Computed values

Ag$_{2}$CdS$_{3}$SiTe [Cm] by B3LYP (remark: without LO-TO splitting) -> highest Γ-point phonon frequency 476 cm-1
Gd2TiO5 [Pnma] by r2SCAN -> calculated Kane parameter E$_{p}$ for the transition across the lowest direct bandgap 0.37 eV
As$_{2}$Ba$_{2}$Mg [Ibam] by r2SCAN+rVV10 -> calculated VBM–CBM gap 0.9 eV
AsSe$_{2}$ [P$\bar{3}$m1] by r2SCAN+rVV10, with independent particles -> film k at 248 nm 3.55, real part of the film's complex refractive index at 248 nm 1.74
Ba$_{3}$FeNb$_{2}$O$_{9}$ [C2/m] by r2SCAN+U -> calculated VBM–CBM gap 1.6 eV
Fe$_{5}$Pd$_{4}$ [I4/mmm], double counting: fixed, bands: pbesol, kelvin: 600 by PBEsol+DMFT at 600 K with a fixed double counting -> change in resistivity ρ on lowering the assumed scattering rate from Γ to Γ/10 5 %, DMFT power factor in the paramagnetic state at 600 K 0.5 μW/(cm K²), κ$_{el}$ (DMFT, PM phase, T = 600 K) 14.3 W/m-K
β-strontium orthosilicate [P2$_{1}$/c] by Boltzmann equation in r2SCAN -> r2SCAN coherence fraction κ$_{C}$/(κ$_{P}$ + κ$_{C}$) at 300 K 23.34 %, ratio of largest to smallest principal lattice thermal conductivity at 300 K from the phonon Boltzmann equation at the r²SCAN level 1.57, lowest principal lattice thermal conductivity at 300 K from the phonon Boltzmann equation with r2SCAN force constants 1.50 W/m-K, mode-averaged phonon linewidth normalized by frequency at 300 K with the r2SCAN meta-GGA 3.3 %, κ$_{l}$,avg (300 K, phonon BTE, r2SCAN) 1.85 W/m-K
Al2MoO6 [P42/mnm], temperature: 600 by HSE06 -> lattice thermal conductivity along the c axis at 600 K (BTE, HSE06) 4.47 W/m-K
Zn2Sn2Sb3As [C2] by r2SCAN -> bulk modulus 51 GPa
cobalt diarsenide (CoAs$_{2}$) [P2$_{1}$/c] by r2SCAN+rVV10 -> density 7.61 g/cc, E$_{hull}$ (compound itself excluded from the hull) -31 meV atom⁻¹, crystal binding energy relative to isolated atoms 4.01 eV per atom; vs expt.: density = 7.479 g/cm³ (deformed marcasite, 299 K)
(100)-oriented Bi$_{3}$Na$_{4}$Pb surface [Pmma] by r2SCAN+rVV10 -> surface energy σ 0.4 J/m2
GaAl3P4 [P-43m], (310) surface by r2SCAN -> surface energy σ 1.3 J/m2
terbium chromate(V) (TbCrO$_{4}$) [I4$_{1}$/amd] by HSE06 -> static ε$_{r}$ 13
Mg5Te4S [I-4], temperature: 600, bands: hse06, doping: 20 by Boltzmann transport with scattering in proportion to the density of states (r2SCAN's bands fitted to HSE06's, with spin-orbit coupling) -> thermoelectric power for 10²⁰ electrons/cm³ at 600 K assuming a relaxation time inversely proportional to the density of states 2 uV/K, Seebeck coefficient at 600 K and a hole concentration of 10²⁰ cm⁻³ (scattering rate proportional to the DOS) 212 uV/K
tetradymite-type Hf$_{2}$PTe$_{2}$ by r2SCAN+rVV10, for the best-conducting or the mean polarisation (remark: above a zero of ε1 at 1.51 eV that is too damped to count) -> lowest plasmon energy (best-conducting or mean polarization) 18.58 eV
Al$_{5}$CuS$_{8}$ [P$\bar{4}$2m] by r2SCAN -> V/N 20 Å³ per atom
Al$_{2}$Fe$_{3}$Si$_{4}$ [Cmcm] by r2SCAN -> formation energy -0.3 eV per atom
GaHfZn$_{2}$ [P4/mmm] by r2SCAN+rVV10 -> intermediate-to-maximum principal plasma frequency ratio 1, flat-surface solar absorptance 46 %, visible light transmittance of a film 10 nm thick 22 %, localized surface plasmon resonance quality factor −ε$_{1}$/ε$_{2}$ at 633 nm 0.00, R at 633 nm 42 %, difference in %R between polarizations (λ = 633 nm) 4 points
AgSb$_{3}$Sn$_{2}$ [Cc] by r2SCAN -> visible light transmittance of a film 200 nm thick 0.00 %, localized surface plasmon resonance quality factor −ε$_{1}$/ε$_{2}$ at 555 nm 0.00, R at 555 nm 42 %, difference in %R between polarizations (λ = 555 nm) 4 points
BaCd [Pm$\bar{3}$m] by linear response in r2SCAN -> electron-phonon coupling constant λ (r2SCAN) 0.46
(110)-oriented Ba$_{2}$La$_{2}$MgO$_{12}$Zr$_{3}$ surface [P1] by r2SCAN -> surface energy σ 1.2 J/m2
Cd2P2O7 [P-1] by r2SCAN+rVV10 -> ω$_{max}$(Γ) without LO-TO splitting 1145 cm-1, scattering efficiency S of the strongest band at Raman shifts from 120 to 400 cm⁻¹ 17.8 10⁻⁹ per cm and steradian, peak area of the strongest Raman mode in the 120–400 cm⁻¹ region normalized to the area of the entire spectrum 8 %, combined scattering efficiency of all Raman peaks from 120 to 400 cm⁻¹ (longitudinal optical phonons omitted) 72.7 10⁻⁹ per cm and steradian
orthorhombic ZnSiN2 [Pna21], temperature: 300, mass of: Si, mass: 72.6 by Boltzmann equation in r2SCAN, with Si's mass set to 72.6 -> share of κ$_{lat}$ due to interband phonon tunnelling at 300 K (r2SCAN, Boltzmann equation, mass substitution on one element) 0.00 %, four-phonon contribution to the total scattering rate of heat-carrying phonons at 300 K with one element's mass modified (BTE, r2SCAN) 3.0 %, mean free path above which phonons carry half of the heat at 300 K (Boltzmann transport equation, r²SCAN, altered mass for one element) 488.6 nm, κ$_{L}$ along a at 300 K (BTE, r2SCAN, one element's mass modified) 54.28 W/m-K, b-axis lattice thermal conductivity at 300 K (BTE, r2SCAN) with the atomic mass of one element changed 58.36 W/m-K, lattice thermal conductivity along the c axis at 300 K (BTE, r2SCAN, one element's mass modified) 64.06 W/m-K
N$_{4}$TaZr$_{4}$ [I4/m] by G0W0@r2SCAN -> τ$_{e}$ at 2 eV (G₀W₀) 8.4 fs, hot-electron inelastic mean free path at 2 eV calculated with G0W0 3.6 nm, hot-electron inelastic mean free path at 5 eV calculated with G0W0 0.6 nm, G0W0 hole lifetime at 2 eV 4.7 fs, hole IMFP at 2 eV (G0W0) 2.4 nm